DFT results

1. Pt₃S₂SeOTe₂ in Cm: r2SCAN meta-GGA (remark: doubtful: it relaxed to a cell whose proportions differ from the given one's by over 8%) θD from elastic constants 186.5 K
2. Cr2TiNbHf2N6 in C2: DFT (PBEsol) magnetic moment 0.33 μ_B/atom